First-principles data

Calculations on CaPtAu2Ga4 (No. 166) with r2SCAN yield a mean Bader charge (Ca) of 1.46 e, a mean Bader charge (Pt) of -1.32 e, a mean Bader charge (Au) of -1.06 e and a mean Bader charge (Ga) of 0.49 e. With r2SCAN, we obtain for Fr2TlNbO4 (No. 82) a mean Bader charge (Fr) of 0.86 e, a mean Bader charge (Tl) of 0.73 e, a mean Bader charge (Nb) of 2.61 e and a mean Bader charge (O) of -1.26 e. Calculations on La6RuBr10 (No. 2) with r²SCAN+rVV10 yield a mean Bader charge (La) of 1.63 e, a mean Bader charge (Ru) of -2.36 e and a mean Bader charge (Br) of -0.74 e. With r2SCAN, we obtain for La3Ag3Zn8 (No. 71) a mean Bader charge (La) of 1.40 e, a mean Bader charge (Ag) of -0.47 e and a mean Bader charge (Zn) of -0.35 e. Calculations on TaMn4Pt15 (No. 123) with r2SCAN yield a mean Bader charge (Ta) of 1.88 e, a mean Bader charge (Mn) of 1.12 e and a mean Bader charge (Pt) of -0.42 e. Calculations on Sc3In2Se6 (No. 12) with r²SCAN+rVV10 yield a mean Bader charge (Sc) of 1.77 e, a mean Bader charge (In) of 0.83 e and a mean Bader charge (Se) of -1.16 e. Calculations on KSrPTe4 (P21/m) with r²SCAN+rVV10 yield a mean Bader charge (K) of 0.82 e, a mean Bader charge (Sr) of 1.49 e, a mean Bader charge (P) of -0.21 e and a mean Bader charge (Te) of -0.53 e. With r2SCAN, we obtain for Fe2IrAl (No. 216) a mean Bader charge (Fe) of 0.20 e, a mean Bader charge (Ir) of -2.43 e and a mean Bader charge (Al) of 2.04 e.